We ran RPBE on r2SCAN geometries on vacancy-mediated Na diffusion in hexagonal NbB₂ (niobium diboride) (P6/mmm) (Nb-site substitutional–vacancy pair, vacancy also on the Nb site) (remark: not checked against measurements) and found that its vacancy–solute binding energy, positive for attraction is 0.02 eV.
We ran r2SCAN+rVV10 on the etch step (*Ge)2GeBr2 + F(g) → (*Ge)GeBr2F + *Ge• (F• breaking the Ge-Ge back bond; once the site has reacted with 1 Br2) on Ge(111):Br with one Br per top Ge (surface unit cell of 1.25 nm²) (remark: this method missed its lab check on barriers; an adsorbed atom starts beneath the surface; includes the strain of a crowded layer; no saddle was found; semilocal DFT tends to lower or remove radicals' barriers) and found that its reaction barrier with respect to the path's starting point is 0.00 eV.
When a (001) superlattice of perovskite CaTiO3 and CaHfO3 (1 and 1 cation planes in turn, stress-free) is calculated with LDA (remark: not checked against measurements), the ΔE_f w.r.t. 0.5 CaTiO₃ + 0.5 CaHfO₃ (both perovskite) is 67.8 meV per formula unit.
We ran PBEsol on HSE06 geometries on interstitial Ir in α-quartz SiO2 (P3221) (charge +2, spin 1/2, about C1 symmetry, nucleus: O with 2 Si at 1.62 to 1.64 Å, 2.78 Å from the atom with the most spin) and found that its isotropic part of the ¹⁷O hyperfine tensor is -12.3 MHz, its anisotropic ¹⁷O hyperfine coupling constant b (A∥ = a + 2b) is -5.43 MHz, its ¹⁷O quadrupole coupling constant is -5.01 MHz and its atomic spin population (Voronoi partitioning) is 0.039 electrons.
We ran PBEsol with spin–orbit coupling + Landauer transport on H at the Σ3 (112)[1-10] symmetric tilt grain boundary in fcc Ir (interstitial, 1.38 solute atoms per nm²) (remark: the same calculation in r2SCAN missed its lab check on pure metals' clean boundaries; may not be converged) and found that its change in specific resistance relative to the clean grain boundary is -0.010 fΩ m², its Sharvin-corrected specific resistance is 0.591 fΩ m², its mean electron reflection probability is 52.9 % and its G/A (Landauer) is 0.8949 ×10¹⁵ S/m².
When the decomposition of CH₃OH* to CH₂OH* + H* over Ru(0001) in the presence of coadsorbed cyclopentadienyl (Cp) at 1.3 nm⁻² (1.59 nm² surface supercell) is calculated with r2SCAN+rVV10//rev-vdW-DF2 (remark: the same calculation in rev-vdW-DF2 missed its lab check on clean surfaces' barriers; the clean surface's cell may differ in width), the coverage-induced shift of the transition-state energy from its clean-surface value, both relative to the gas phase is 0.12 eV.
When Si on Hf's site next to interstitial Li in monoclinic HfO2 (P21/c) (charge 0, spin 1/2, about C1 symmetry, nucleus: Hf with 7 O at 2.04 to 2.24 Å, 3.37 Å from the atom with the most spin) is calculated with DD-PBE0 on HSE06 geometries (remark: this charge is never the stable one), the atomic spin population (Voronoi partitioning) is 0.008 electrons.
We ran r2SCAN+rVV10//rev-vdW-DF2 on Ni(iPr-amd)2 adsorbed on Al/Ni-terminated NiAl(110) precovered with 3.0 C2H5 per nm² (1.64 nm² cell, iPr-amd: N,N'-diisopropylacetamidinate) (remark: the same calculation in rev-vdW-DF2 missed its lab check on clean surfaces) and found that its adsorption energy E_ads (negative = bound) is -1.42 eV and its change in adsorption energy relative to the clean surface (positive = weaker binding) is 0.81 eV.
When a Zn atom (bonded to 4 O; 3.00 Å from the defect) at interstitial H (charge +1; as a hydroxyl; nearest metals Ga at 2.5 Å, Zn at 2.6 Å, Zn at 2.7 Å, Ga at 2.8 Å and Zn at 3.0 Å) in amorphous Ga-Zn oxide (Ga:Zn = 1:2) is calculated with LAK on r2SCAN geometries (remark: such values missed their lab check; a learned potential made the glass; includes a lasting rearrangement of the glass), the ⁶⁷Zn C_Q is 22.1 MHz.
We ran TASK on H interstitial near the Al₂O₃–Ge(001) interface (2.2 Å into the amorphous Al2O3 from interface 2, the lower (001) face of Ge against Al2O3, bonded to 1 O at charge +1, bonded to 1 O at charge -1) (remark: one site in one model; one charge is only metastable; the H stays a proton, with its electrons on the stack's own atoms; the same calculation in HSE06 missed its lab check) and found that its defect level (+1/0) above E_V of germanium is 1.16 eV and its defect level (0/-1) above E_V of germanium is -0.34 eV.
We ran HSE06 on a Ca_Al-Si_Al pair in alpha-alumina (charge +1, spin 1/2, about C1 symmetry, nucleus: O with 4 Al at 1.87 to 2.18 Å and 1 O at 2.12 Å, with the most spin) and found that its oxygen-17 hyperfine interaction tensor eigenvalue closest to zero is 21.6 MHz, its oxygen-17 hyperfine interaction tensor eigenvalue with the middle absolute value is 21.8 MHz, its oxygen-17 hyperfine interaction tensor eigenvalue farthest from zero is -224 MHz and its core-polarization contribution to the ¹⁷O isotropic hyperfine coupling constant is 68.9 MHz.
We ran r2SCAN on heavily doped CdTe (F-43m) with 1.56% substitution of Te by P ([P] = 2.3×10²⁰ cm⁻³) (periodic impurity array (q = 0), undoped r2SCAN+rVV10 latt. params., w/o SOC) (remark: the same calculation in HSE06 missed its lab check) and found that its calculated Δ(E_C − E_V) of the pristine host with the same density p of jellium-compensated holes is 0.007 eV, its blue shift of the absorption edge of the undoped host at the same hole concentration in jellium is 0.168 eV, its optical effective mass of the undoped host with the same number of holes in a jellium background is 0.601 m_e and its unscreened ħω_p (undoped host, same hole concentration in jellium) is 0.720 eV.
We ran r2SCAN+rVV10 on the band of the symmetric C-H stretch of CH3 bonded to N (the higher in wavenumber of 2 such; 3 modes per cell) at the reacting site after the step N-H* + Hf(NMe2)4 → N-Hf(NMe2)3* + HNMe2 on β-Si3N4(10-10) with 4.5 NH2 and 4.5 NH per nm² (1.3 nm² cell) (remark: the product may have lower forms) and found that its mean internuclear distance r of the bonds taking part in the stretch is 1.103 Å and its Cartesian force constant of the bonded pair projected onto the bond axis is 26.8 eV/Å².
We ran r2SCAN+rVV10 on an unsupported 10-cation-layer slab model of the rutile (P42/mnm) GeO₂ (001) surface ((2×2) cell, 4 HF(ads)/78 Å² on each side) (remark: not checked against measurements) and found that its specific surface energy (mean of both faces, relative to the crystal and free HF at 0 K) is 0.6 J m⁻², its total energy referenced to the bulk P42/mnm rutile phase and isolated HF molecules (T = 0 K) is 137.8 meV per cation and its E_ads per HF on the clean slab (negative if exothermic) is -2.413 eV.
We ran HSE06 on Fe_Ga in GaAs (gallium arsenide) (μ_tot(q = 0) = 5 μB, μ_tot(q = -1) = 4 μB) (remark: such barriers missed their lab check, and real ones can be far lower) and found that its classical thermal barrier for hole capture from the 1D configuration-coordinate model, starting charge state -1 is 0.21 eV and its non-radiative hole-capture barrier by Marcus theory, starting from charge state -1 is 0.20 eV.
When OH⁻/N(CH₃)₄⁺ attack on the Si–N bond of Si(OSiH₃)₂(NH₂)–NHSiH₃ (SiON cluster model) in water (with 3 extra water molecules treated explicitly, 1 mol L⁻¹ preassembled etchant, via an associative pathway) is calculated with B3LYP-D4/C-PCM (remark: this method missed its lab check; probably overstates the barrier, as another protonated group would leave first; ωB97M-V's Si-N barriers are far below those from measured etch rates), the Gibbs free energy increase at 25 °C between the two points that define the ωB97M-V barrier is 51.8 kJ/mol.
When a free-standing (111) film of 6 cation layers cut from polar orthorhombic (Pca21) HfO2 (polar axis c, with 1 × (OH⁻ added on the positive face and H⁺ added on the negative face), doped with 2 Y for Hf and 1 O vacancy per 45 Å² cell, dopants in the outermost cation layer at the polarization's negative face) is calculated with r2SCAN on r2SCAN+rVV10 geometries (remark: not checked against measurements; includes a lasting rearrangement of the host), the E_sol (from bixbyite Y₂O₃, releasing m-HfO₂) is -0.471 eV per Y.
We ran ωB97X-D3(BJ) on gaseous SnCl3(hfac)⁺ (doublet, cation of: trichloro(hexafluoroacetylacetonato)tin) and found that its maximum Cl–Sn–O valence angle is 161 ° and its bond angle ∠(O–Sn–O) is 70 °.
When Hf on W's site in amorphous W39Si23N38 (mean over sites) is calculated with RPBE on r2SCAN geometries (remark: not checked against measurements; a learned potential made the glass; sites were chosen for an easy hop of the host's atom), the energy gained on bringing a W vacancy from far away to a neighbouring site is 0.02 eV, the barrier to jump into a neighbouring W vacancy is 0.92 eV and the activation energy of the vacancy hop relative to that of W itself (difference in barriers minus vacancy binding) is -0.28 eV.
When a Si dangling bond (backed by three Si, a centre of the Pb family) near the interface of SiO₂ on (001)-oriented Si (structure model 3) (0.9 Å into the Si from interface 1, total charge 0, reaction: Si-H + HF → Si-F + H2) is calculated with HSE06 (remark: one path at one site in one model; the products have a lower arrangement; not checked against measurements), the backward barrier is 1.93 eV and the reaction energy (negative = exothermic) is -0.30 eV.
When the ligand transfer F* + SiBr(CH3)3 → Br* + SiF(CH3)3, which hands Br to a top Li atom (originally bonded to 5 F) on LiF(100) facet (surface unit cell of 1.18 nm²) is calculated with transition-state theory on r2SCAN+rVV10 (remark: this method missed its lab check on barriers; the products lie above the transition state), the log10 of the kinetic constant in s⁻¹ for the adsorbed molecule passing over the barrier at 150 °C is -2.9, the log10 of the kinetic constant in s⁻¹ for the adsorbed molecule passing over the barrier at 250 °C is 0.0 and the log10 of the kinetic constant in s⁻¹ for the adsorbed molecule passing over the barrier at 350 °C is 2.0.
We ran r2SCAN+rVV10//rev-vdW-DF2 on the reaction Ni(CH2CHCH2)(Cp)* → Ni(CH2CHCH2)* + (Cp)* on Si-terminated NiSi2(111) precovered with 5.2 CH2CHCH2 per nm² (1.15 nm² surface supercell) (remark: the same calculation in rev-vdW-DF2 missed its lab check on clean surfaces' barriers; the surface itself rearranges; the layer rearranges into a lower form than its reference; counts from the reactant's rearranged layer; the top may be too high, as its layer is in a higher form than the reactant's; the search may have missed a lower arrangement of the layer; a lower path may have been missed; only an estimate, as no saddle converged) and found that its activation barrier relative to the adsorbed reactant is 4.47 eV.
When a Br atom (no bond to the surface; accepting 2 H bonds from N, accepting 2 H bonds from O) of reacted HBr (split into Br (with no bond to the surface) and H (on O)) on AlN(10-10), with one OH on each top Al and one H on each top N (coverage 1.08 per nm²) is calculated with PBEsol ΔSCF on r2SCAN+rVV10 geometries (remark: not checked against measurements; the surface is metastable, as it has a lower form; other products may be lower), the Br 3d5/2 core-level shift (CLS) from the line of Br bound to H in gas-phase HBr is -4.37 eV.
When an O atom (bonded to 1 Ga and 2 Zn at 1.81 to 2.13 Å) in non-crystalline Ga-Zn oxide of metal composition Ga:Zn = 5:1 (non-defective cell, melt-quench realization 5) is calculated with HSE06 on r2SCAN geometries (remark: such values missed their lab check; a learned potential made the glass), the oxygen-17 quadrupolar coupling C_Q is 5.05 MHz.
We ran r2SCAN-D4//ωB97X-D3(BJ) on the gas-phase ion-pair formation e⁻ + LaCl2(NEt2) → LaCl2⁻ + NEt2⁺ (rearranged) + e⁻ (remark: not checked against measurements) and found that its thermochemical threshold at 0 K is 7.55 eV.
When a Zn_Si-Naᵢ pair in Si (silicon) (μ_tot(q = 0) = 1 μB, μ_tot(q = -1) = 0 μB) is calculated with HISS, the mass-weighted lattice relaxation ΔQ between the 0 and -1 charge states is 2.38 amu^½ Å and the maximum atomic displacement between charge states 0 and -1 is 0.25 Å.
We ran PBEsol on a 4-atom Re cluster on bare C54-TiSi2(001) (lowest form found, unreacted with the surface) (remark: the same calculation in r2SCAN+rVV10 missed its lab check; rests on an intact structure that is metastable against reacting with the surface; the thin slab distorts; the surface is metastable, as it has a lower form) and found that its E_form per atom (vs. bulk metal) is 1.39 eV, its energy released per atom on forming the adsorbed cluster from free gas-phase atoms (positive if exothermic) is 7.40 eV and its dissociation energy into adsorbed 2-atom and 2-atom clusters is 2.24 eV.
When an α-In₂Se₃-type monolayer of GaInTe₃ (Te-Ga-Te-In-Te from the bottom) (reversed form, fourfold metal above, in the cell of the polar form with fourfold metal below) is calculated with r2SCAN (remark: not checked against measurements; the reversed form is unstable), the electrostatic potential difference (top vacuum minus bottom vacuum) is 0.799 V.
We ran PBEsol on HSE06 geometries on interstitial H (charge +1; 5.7 Å into the amorphous HfO2 from the interface; nearest its centre are H at 0.0 Å, O at 1.0 Å and O at 1.8 Å) in a stack of amorphous HfO₂ film on amorphous InGa₃Zn₂O₈ (remark: atoms' shifts narrowly missed their lab check; one small model of the interface; includes a wider rearrangement of the stack) and found that its initial-state shift in the 1s binding energy of one oxygen atom caused by the defect centered 2.6 Å away is 0.15 eV, its initial-state shift in the 4f binding energy of one hafnium atom caused by the defect centered 2.7 Å away is 0.28 eV, its initial-state shift in the 1s binding energy of one oxygen atom caused by the defect centered 2.7 Å away is 0.31 eV, its initial-state shift in the 1s binding energy of one oxygen atom caused by the defect centered 3.1 Å away is 0.19 eV, its initial-state shift in the 4f binding energy of one hafnium atom caused by the defect centered 3.1 Å away is 0.13 eV and its initial-state shift in the 4f binding energy of one hafnium atom caused by the defect centered 3.2 Å away is 0.17 eV.
We ran DD-r2SCAN on a Cl_O-V_Cu pair in cubic Cu₂O (cuprous oxide) (Pn-3m) (lowest formation energy configuration for each q) (remark: not checked against measurements) and found that its transition level ε(0/1−) measured from the VBM is 1.63 eV, its pressure coefficient of the (0/-1) charge transition level with respect to the valence band edge is -50 meV/GPa and its linear pressure coefficient of E_CBM − ε(0/-1) is 71 meV/GPa.
When the gas-phase ligand exchange SiCl(CH3)3 + GeH4 → SiH(CH3)3 + GeH3Cl is calculated with ωB97M-V//ωB97X-D3(BJ) (remark: not checked against measurements), the reaction enthalpy ΔH_r (298 K) is 50.4 kJ/mol, the ΔG_rxn (100 °C, 1 bar) is 44.5 kJ/mol, the ΔG_rxn (200 °C, 1 bar) is 43.0 kJ/mol, the ΔG_rxn (300 °C, 1 bar) is 41.5 kJ/mol and the ΔG_rxn (400 °C, 1 bar) is 40.0 kJ/mol.
When the reaction Si-N + HBr → Si-Br + H-N of one molecule with one Si-N bond in amorphous Si₄₀O₄₀N₁₈C₁₀H₁₄ cell representing SiOCN with 11 at.% H (one 1.69 Å Si-N bond singled out for a low TS, attacked Si center bearing 2 O and 2 N, outgoing N attached to 1 H and 2 Si with its other bonds 117° and 135° from the one that breaks) is calculated with r2SCAN+rVV10 (remark: the glass is a bond-switching model; the attacked bond doesn't fully break), the ZPE correction to the reaction energy (from the gas-phase molecule and pristine glass) is 0.20 eV.